{"compound": "PtIn5", "space_group": "P21/m", "method": "PET-OMat-S (machine-learned potential)", "shear modulus (Hill average) [GPa]": 10.87, "Young's modulus (Hill average) [GPa]": 30.10, "Poisson's ratio (Hill average)": 0.385, "longitudinal speed of sound in a polycrystal [km/s]": 2.594, "transverse speed of sound in a polycrystal [km/s]": 1.121, "elastic Debye temperature [K]": 129.6}
{"compound": "SrMnSb2", "space_group": "P4/nmm", "system": "(100) surface plane, d_slab = 8.7 Å", "method": "r2SCAN", "remark": "not the ground state; doubtful: it includes the strain energy of another functional's geometry", "surface energy [J/m²]": 0.75}
{"compound": "Ta2Fe3Co", "space_group": "P63/mmc", "method": "r2SCAN", "volume [Å³ per atom]": 13.3}
{"compound": "ThRh2B2C", "space_group": "I4/mmm", "system": "(100) surface plane, d_slab = 7.7 Å", "method": "MS-B86bl", "calculated band gap [eV]": 0.00}